| Crystal | Space group | Case | Functional | Remark | Result |
|---|---|---|---|---|---|
| MgB2Ge2 | Pnnm | - | DFT (PBE) | - | cell volume per atom 16.4 Å3/atom |
| AlB3N4 | Pm | shear strain of +5.4% between the [100] and [010] directions | GW (G0W0 from PBE) | - | theoretical minimum direct band gap 4.774 eV |
| Ge2HfTiO6 | P4/mmm | - | DFT (PBEsol) | doubtful | directionally averaged hole effective mass (harmonic mean) 1.563 m_0 |
| CdSeO3 | Pnma | +2.4% biaxial strain in the (010) plane, other dimensions held | PET-OMAD-S (machine-learned potential) | - | strain energy 8.512 meV/atom; ⟨σ∥⟩ (tension positive) 3.869 GPa |
| SnGeF8 | - | sheet, on the lattice of TiSnF8 | DFT (PBE) | - | mean nearest-neighbour distance 1.859 angstrom; height difference Δz between the highest and lowest atoms 3.790 angstrom; average nearest-neighbor distance at the 6-coordinate Ge site 1.865 angstrom |
| Cd3Zn3S5Se | P3m1 | - | DFT (PBEsol) | - | density 4.765 g/cm³; mean nearest-neighbour distance 2.403 angstrom; a-axis length 3.963 angstrom; lattice parameter c 19.80 angstrom; average nearest-neighbor distance at the 4-coordinate Cd site 2.515 angstrom |
| Ti3Co3Ge2Si | P-6 | - | DFT (PBEsol) | - | mean density of states in a window of roughly ±0.2 eV centred on EF 0.766 states/eV per atom |
| zinc-blende AlAs | F-43m | +1.5% strain along the [111] axis, no transverse cell relaxation | MACE-MPA-0 (machine-learned potential) | - | strain energy 2.422 meV/atom; longitudinal stress in uniaxial tension (+) or compression (−) 2.190 GPa |
| KInHf2Se6 | Amm2 | - | DFT (PBE) | - | ΔHf -0.91 eV/atom |
| TaV2N3 | P-6m2 | lattice parameters set to TaNb2N3 values | DFT (LDA) | - | mean nearest-neighbour distance 2.184 angstrom; average nearest-neighbor distance at the 6-coordinate V site 2.172 angstrom |
| CaPdOS | Pmmm | - | DFT (PBE) | - | mean density of states in a window of roughly ±0.2 eV centred on EF 0.641 states/eV per atom; avg. Fermi velocity vF 2.862 10⁵ m/s |
| HfGeO4 | R-3m | - | DFT (r2SCAN) | - | density 8.846 g/cm³; mean nearest-neighbour distance 2.100 angstrom; a-axis length 3.431 angstrom; lattice parameter c 17.40 angstrom; average nearest-neighbor distance at the 8-coordinate Ge site 2.091 angstrom |